BiSbTe3 (Cm, monoclinic) by SevenNet-0+D3(BJ) (machine-learned potential) => lowest Γ-point phonon frequency excluding acoustic modes (imaginary reported as negative) 27.77 cm-1
AlGaB4N6 (Pm), neutral B vacancy (site 3 of 4), 24-atom cell, from the pure elements by SevenNet-l3i5+D3(BJ) (machine-learned potential) => E_form 6.6 eV
Sr2PH (P3m1) by r2SCAN => calculated maximum gap around the Fermi energy 1.789 eV, calculated energy of the lowest unoccupied state relative to the highest occupied state 1.789 eV
SnPbTe2 (P4/mmm, tetragonal) by MACE-MPA-0 (machine-learned potential) => highest phonon frequency at q = 0 for the cell used in the calculation 76.67 cm-1